When Zn replacing Al in NaCl-type AlAs (doped with 12.5% zinc) is calculated with PBE (remark: doubtful: the k-mesh, or the interpolation on it, may be too coarse), the DOS near EF (about ±0.4 eV) is 0.424 states/eV per atom.
We ran PBE on Al₂Cu in Cmcm and found that its DOS near EF (about ±0.4 eV) is 0.338 states/eV per atom.
We ran PBEsol on O replacing N in TiN in I4/mmm (-1% (001) epitaxial strain, dopant fraction 1/16) and found that its DOS near EF (about ±0.4 eV) is 0.382 states/eV per atom.
When Zr2Ti3 in Cm is calculated with PBEsol, the DOS near EF (about ±0.4 eV) is 1.268 states/eV per atom.
When Ni₂Cu₃ in R3̄m is calculated with PBEsol, the DOS near EF (about ±0.4 eV) is 0.864 states/eV per atom and the spin polarization near EF is -14.39 %.
We ran PBEsol on a neutral W antisite on the Ge site (next to 5 Ge, 3 Mo and 2 W) in WMo₂Ge₆ in C2/m (27 atoms per supercell) and found that its DOS near EF (about ±0.4 eV) is 0.318 states/eV per atom.
We ran optB88-vdW on PtPdSi₂ in Pmn2₁ and found that its DOS near EF (about ±0.4 eV) is 0.262 states/eV per atom.
We ran PBEsol on KLaNb₂O₆ in P4/mmm and found that its DOS near EF (about ±0.4 eV) is 0.297 states/eV per atom.
When Bi replacing Te (4-fold site) in NaAlTe₂ in Amm2 (1 in every 18 substituted) is calculated with PBE+D3(BJ), the DOS near EF (about ±0.4 eV) is 0.365 states/eV per atom.
We ran r2SCAN on a neutral vacancy on the Y sublattice in YIr₂Si₂ in I4/mmm (25 atoms per supercell) and found that its DOS near EF (about ±0.4 eV) is 0.313 states/eV per atom.
When Ta₄C₃ in R3m is calculated with PBE, the DOS near EF (about ±0.4 eV) is 0.301 states/eV per atom.
When a neutral vacancy on the Ti sublattice in TiNb₂TaC₄ in P2/m (32 atoms per supercell) is calculated with optB86b-vdW, the DOS near EF (about ±0.4 eV) is 0.295 states/eV per atom.